First-principles data

formula; symmetry; case; theory; mean atomic volume [Å3/atom]
XeF2; I4/mmm; at 2 GPa; HSE06+D3; 19.8
CaThBr6; C2/m, monoclinic; -; r2SCAN+D4; 36.0